{"formula": "W3GeSi5", "sg": "Fmm2", "xc": "optB88-vdW", "remark": "doubtful", "density of electronic states g(E) within roughly 0.2 eV on either side of the Fermi level [states/eV per atom]": 0.095}
{"formula": "LiAg2Ga", "sg": "Fm-3m", "case": "(110) slab, t_film = 4.4 Å", "xc": "PBEsol", "remark": "doubtful", "density of electronic states g(E) within roughly 0.2 eV on either side of the Fermi level [states/eV per atom]": 0.363}
{"formula": "Mg4Ni3", "sg": "C2/m", "case": "(001) slab, t_film = 5.3 Å", "xc": "r2SCAN", "density of electronic states g(E) within roughly 0.2 eV on either side of the Fermi level [states/eV per atom]": 0.750}
{"formula": "TaWO4", "sg": "Cmmm", "case": "(010) slab, t_film = 14.2 Å", "xc": "PBE", "density of electronic states g(E) within roughly 0.2 eV on either side of the Fermi level [states/eV per atom]": 0.502}
{"formula": "Ru3Ir", "sg": "Imm2", "case": "(100) slab, t_film = 5.4 Å", "xc": "PBEsol", "density of electronic states g(E) within roughly 0.2 eV on either side of the Fermi level [states/eV per atom]": 1.513}
{"formula": "TaTiC2", "sg": "P4/mmm", "case": "(110) surface, 6.6 Å film", "xc": "PBEsol", "density of electronic states g(E) within roughly 0.2 eV on either side of the Fermi level [states/eV per atom]": 0.251}
{"formula": "YVAs4", "sg": "Pmn21", "case": "(100) slab, t_film = 3.5 Å", "xc": "LDA", "density of electronic states g(E) within roughly 0.2 eV on either side of the Fermi level [states/eV per atom]": 0.913}
{"formula": "CoPdSi2", "sg": "P21", "case": "(001) slab, t_film = 9.2 Å", "xc": "LDA", "density of electronic states g(E) within roughly 0.2 eV on either side of the Fermi level [states/eV per atom]": 0.562}
{"formula": "TaMo", "sg": "Cmmm", "case": "(100) surface, 9.6 Å film", "xc": "PBE", "density of electronic states g(E) within roughly 0.2 eV on either side of the Fermi level [states/eV per atom]": 1.214}
{"formula": "W2MoSi6", "sg": "I4/mmm", "case": "(110) surface, 6.8 Å film", "xc": "PBEsol", "density of electronic states g(E) within roughly 0.2 eV on either side of the Fermi level [states/eV per atom]": 0.654}
{"formula": "WC-type ZrTe", "case": "(11-20) slab, t_film = 15.2 Å", "xc": "revPBE", "density of electronic states g(E) within roughly 0.2 eV on either side of the Fermi level [states/eV per atom]": 0.486}
{"formula": "HfNi", "case": "film, in (010) orientation,, roughly 15 angstroms thick", "xc": "PBEsol", "density of electronic states g(E) within roughly 0.2 eV on either side of the Fermi level [states/eV per atom]": 0.737}
{"formula": "PbSiCSn", "sg": "Pmm2", "xc": "rev-vdW-DF2", "density of electronic states g(E) within roughly 0.2 eV on either side of the Fermi level [states/eV per atom]": 0.295}
{"formula": "rock-salt MnO", "sg": "Fm-3m", "case": "(001) surface, 8.7 Å film", "xc": "vdW-DF-C09", "remark": "not the ground state", "density of electronic states g(E) within roughly 0.2 eV on either side of the Fermi level [states/eV per atom]": 0.378, "near-EF spin polarization [%]": 25.39, "maximum spin magnetic moment on a single atom [Bohr magnetons]": 4.427}
{"formula": "orthorhombic NiGe", "case": "(100) slab, t_film = 10.6 Å", "xc": "r2SCAN+rVV10", "density of electronic states g(E) within roughly 0.2 eV on either side of the Fermi level [states/eV per atom]": 0.413}
{"formula": "TiSnS4", "sg": "P2/m", "case": "isolated sheet, 2-layer stack", "xc": "PBE+D3(BJ)", "remark": "doubtful", "density of electronic states g(E) within roughly 0.2 eV on either side of the Fermi level [states/eV per atom]": 0.131}